First-principles data

Task: estimate the PBEsol on r2SCAN+rVV10 geometries result for a vacuum-separated ZrO2 (111) slab containing 5 cation layers and constructed from the monoclinic structure (space group P21/c) (HF uptake: 4 per 49 Å² per face) (remark: not checked against measurements; sensitive to the arrangement of H).
Answer: magnitude of the difference between its faces' vacuum levels 0.00 eV